| crystal | space group | case | method | remark | result |
|---|---|---|---|---|---|
| intermediate in the aqueous cleavage of the Ge-O bond of GeH(GeH3)2-OH (a cluster model of germanium) by H2O2 (keeping its O-O bond) | - | 3 further explicit waters, etchant at 1 mol/L, associative path; at this point: adduct | ωB97M-V/SMD//B3LYP-D4 | - | Ge-O Wiberg bond order (bond to the leaving group) 0.48; charge of the central Ge in Knizia's intrinsic atomic orbital scheme 0.57 e; IAO charge on the leaving O -0.90 e |
| RuI(CO)$_3$ + I⁺ + 2e⁻ channel in the electron ionization of gas-phase RuI$_2$(CO)$_3$ | - | - | ωB97M-V//ωB97X-D3(BJ) | not checked against measurements; includes a large, rough spin-orbit shift | thermodynamic threshold energy at 0 K 12.17 eV |
| 2H-MoS$_2$ | P6$_3$/mmc, No. 194 | Bi dopant on a Mo site ($\mathrm{Bi_{Mo}}$), μ$_i$ = μ$_i$(pure element) for every species | DFT-HSE06 | a hybrid suits this metal reservoir poorly; not checked against measurements | formation energy (E$_F$ = E$_g$/2) 6.77 eV; stable charge state q at midgap E$_F$ -1 e; defect formation energy ΔH$_D$,q (q = 0, E$_F$ = E$_V$) 7.04 eV; defect formation energy ΔH$_D$,q (q = -1, E$_F$ = E$_V$) 7.50 eV; defect formation energy ΔH$_D$,q (q = -2, E$_F$ = E$_V$) 8.72 eV |
| β-Si3N4 | P63/m | Ge on N's site, charge 0, spin 1/2, on the N site with 3 Si at a mean 1.73 Å, about C3h symmetry, nucleus: Si with 4 N at 1.74 to 1.76 Å, 3.37 Å from the atom with the most spin, mean of 6 alike | DFT-HSE06 | this charge is never the stable one | integrated spin magnetization in the atom's Voronoi volume 0.002 electrons; integrated p spin density inside the atomic PAW sphere -0.001 electrons |
| non-crystalline In–Ga–Zn oxide with [In]:[Ga]:[Zn] = 2:2:1 | - | In atom (with a share of the trapped electrons; neighbours O at 2.18, 2.19, 2.22, 2.25 and 2.32 Å; nearest metal In at 2.86 Å; 4.14 Å from the defect) at interstitial H (charge -1; as a hydroxyl; nearest metals Ga at 2.3 Å, In at 2.4 Å, In at 2.4 Å, Zn at 2.5 Å and Ga at 2.5 Å) | DFT-r2SCAN | such values missed their lab check, which had only other elements; a learned potential made the glass; it may ionize in a larger cell; metals trap two of the electrons, and in HSE06 such forms are almost never as stable as charge +1 | QCC C_Q for In-115 -122 MHz; η$_Q$ 0.76 |
| the gas-phase reaction Co(CO)3(NO) → Co(CO)2(NO) + CO | - | - | ωB97M(2)//PBE0-D3(BJ) | this method missed its lab check; the functionals disagree widely; far from the other functionals | bond strength as the dissociation enthalpy at T = 298 K 267.0 kJ/mol |
| gaseous Al(CH3)2Cl | - | - | ωB97X-D3(BJ) | - | magnitude of the dipole moment 2.18 D |
| Si(100)-(2×1):H,NH$_2$ with one of each on every dimer and all NH$_2$ along the same edge of the row | - | Cl atom (bonded to Zr; one of 4 alike) of intact adsorbed ZrCl4, adsorbate coverage of 0.85 per nm² | r²SCAN ΔSCF on r²SCAN+rVV10 geometries | not checked against measurements | ΔBE(Cl 2p3/2) vs. Cl bonded to Zr in ZrCl$_4$(g) -3.33 eV; initial-state contribution to the Cl 2p3/2 core-level shift relative to Cl bonded to Zr in gas-phase ZrCl$_4$ -2.08 eV; core-hole screening part of the Cl 2p3/2 CLS relative to Cl bonded to Zr in an isolated ZrCl$_4$ molecule -1.25 eV |
| the gas-phase ligand exchange SiH2Cl2 + SiH2Cl2 → SiHCl3 + SiH3Cl | - | - | PW6B95-D3(BJ)//ωB97X-D3(BJ) | not checked against measurements | ΔH$_r$(T = 298 K) 0.2 kJ/mol |
| perovskite-phase SrTiO$_3$ with 1 magnesium and 2 tantalum co-substituted for titanium in every 8 formula units | - | lowest-energy config. found, stress = 0, SG P4, pseudocubic a ≤ b ≤ c | DFT (LDA) | the same calculation in r2SCAN+rVV10 missed its lab check; the cell is polar, so this may be a frozen ferroelectric's response; omits the quantum motion that keeps real SrTiO3 non-polar | soft-mode frequency along the a axis 70 1/cm; soft TO mode frequency for E ∥ b 70 1/cm; soft phonon frequency for polarization along c 133 1/cm; a-axis soft-mode contribution normalized to the a-axis ionic dielectric constant 0.74; relative weight of the soft mode in the phonon part of the permittivity (E ∥ b) 0.74; relative weight of the soft mode in the phonon part of the permittivity (E ∥ c) 0.15 |
| hydroxylated β-Ga$_2$O$_3$(010) with 5.8 terminal and 5.8 bridging OH/nm² | - | reaction OH* + EtSH → SEt* + H2O (surface group's replacement), in-plane supercell area 1.37 nm² | RPBE//r²SCAN+rVV10 | not checked against measurements | activation energy with respect to the adsorbed reactant 0.23 eV; apparent activation energy (TS relative to the separated reactants) 0.58 eV; reverse activation barrier measured from the adsorbed final state 0.32 eV; E$_a$,overall incl. desorption (largest energy increase from any state to a later one) 0.58 eV |
| Rh | Fm$\bar{3}$m, No. 225 | biaxial tension, ε$_{xx}$ = ε$_{yy}$, σ$_{zz}$ = 0, z ⊥ (100) | DFT-r2SCAN | run without spin, though a magnetic state lies lower at the highest stress; past the first instability in r2SCAN | ρv² of the softest acoustic branch as q → 0 (ε$_{biaxial}$ = 8%) 15.7 GPa |
| gaseous Rh(dmae) | - | name: (2-dimethylaminoethoxo)rhodium | B2GP-PLYP-D3(BJ)//ωB97X-D3(BJ) | not checked against measurements; a ground state's spin is unsure; spin-contaminated | VIE 6.49 eV |
| non-crystalline In–Ga–Zn oxide with [In]:[Ga]:[Zn] = 5:1:3 | - | In atom (with a share of the trapped electrons; neighbours O at 2.21, 2.21, 2.22, 2.22 and 2.27 Å; nearest metal In at 2.84 Å; 2.5 Å from the defect) at an O vacancy holding one H (charge -1; as H on metal; the missing O was bonded to 3 In and 1 Zn; nearest metals In at 1.9 Å, Zn at 2.3 Å, In at 2.3 Å, In at 2.5 Å and In at 3.7 Å) | HSE06 ΔSCF on r²SCAN geometries | not checked against measurements; a learned potential made the glass; it may ionize in a larger cell; metals trap two of the electrons, and in HSE06 such forms are almost never as stable as charge +1; without the cell's charged background, about 0.2 eV higher per unit of positive charge | indium 3d core-level binding energy minus its mean value in the film without defects -0.53 eV |
| InO(g) + e⁻ → In(g) + O⁻(g) | - | - | r²SCAN-D4//ωB97X-D3(BJ) | not checked against measurements | thermodynamic threshold energy at 0 K 1.99 eV |
| InGaZnO$_4$ | P2/m, No. 10 | N–Si complex ($\mathrm{N_{O}}$–$\mathrm{Si_{Ga}}$), row-type Ga/Zn arrangement, net charge: +1, defect symmetry: C1 | PBEsol at r²SCAN's lattice | - | average distance between the defect Si atom and 3 neighboring O atoms 1.700 Å; N–Si bond length at the defect 1.768 Å |
| substitutional Sb on the Sn site in freestanding 1T-SnSe$_2$ monolayer | - | - | r²SCAN+rVV10 | such values missed their lab check | (0/+1) level relative to the valence band maximum 0.39 eV; (0/+1) level's depth below the conduction band minimum 0.71 eV; Fermi-level position of the +1/0 charge-state transition, with the vacuum level as zero -5.94 eV; (-1/0) level relative to the valence band maximum 0.97 eV; (-1/0) level's depth below the conduction band minimum 0.13 eV; Fermi-level position of the 0/-1 charge-state transition, with the vacuum level as zero -5.37 eV |
| free pair of neutral fluorine and lanthanum atoms | - | spin-polarized (unrestricted), lowest state found | scalar-relativistic PBE0 | unlike r2SCAN's | number of excess majority-spin electrons at a distance of 1 Å 0.00; number of excess majority-spin electrons at a distance of 1.1 Å 0.00 |
| free pair of neutral vanadium and zinc atoms | - | spin-polarized (unrestricted), lowest state found | scalar-relativistic LDA | unlike r2SCAN's | number of excess majority-spin electrons at a distance of 1.1 Å 3 |
| rutile-type TiO$_2$ with 2 substitutional Ga on the Ti sublattice and 1 vacancy on the O sublattice per 8-formula-unit cell | - | lowest-energy configuration found, (110) film epitaxially strained to IrO$_2$, space group P1, ideal rutile axes with a ≤ b, single domain at 0 K and constant strain | DFT-PBEsol | the same calculation in r2SCAN+rVV10 missed its lab check; for one orientation of the dopants; the cell is polar, so this may be a frozen ferroelectric's response; undoped rutile TiO2 comes out much too soft | out-of-plane dielectric constant between fields of ±1 MV/cm 88.3; out-of-plane ΔP at 1 MV/cm (stiffer polarity) 6.10 μC/cm2; energy stored per unit volume at a through-thickness field of 1 MV/cm of the stiffer polarity 2.90 J/cm³ |
| Cu(111)/Rh(111) interface between fcc Cu and fcc Rh | - | lowest in energy among 3 small supercells, in bottom-up order, commensurate at 13:12 surface cells, at most 1.1% strain, 16° relative rotation of close-packed rows, roughly 50% of atoms randomly interchanged between the two interfacial monolayers | DFT-r2SCAN | the mixing is imposed, and needn't be stable | σ$_{Bader}$(Cu, bottom) 3.1 e/nm²; areal Bader charge density of the top Rh -3.1 e/nm² |
| H adatom on clean Ru(0001) | - | 0.99 adsorbates per nm² | RPA@PBEsol//r²SCAN+rVV10 | - | adsorption energy (negative if bound) -2.91 eV |
| silicon-doped monoclinic HfO$_2$, S.G. P21/c, 6.25% cation-site doping, 1.56% of O sites vacant and uncompensated | - | zero pressure, one Hf$_{30}$Si$_2$O$_{63}$ SQS | r²SCAN+rVV10 | - | mean Born dynamical charge of Si 3.56 e; mean Born dynamical charge of Hf 5.12 e; mean Born dynamical charge of O -2.55 e |
| antifluorite Rh$_2$As | - | single-crystalline, (111) top surface, in-plane current with I ⟂ [10$\bar{1}$], specularity parameter p = 0 at all surfaces | r²SCAN + a Boltzmann size-effect model | not checked against measurements; its bulk resistivity comes from a calculation that missed its lab check | electrical resistivity at T = 295 K for a square cross-section interconnect line with 5 nm width 21.9 μΩ·cm; electrical resistivity at T = 295 K for a square cross-section interconnect line with 10 nm width 13.5 μΩ·cm; electrical resistivity at T = 295 K for a square cross-section interconnect line with 20 nm width 9.01 μΩ·cm |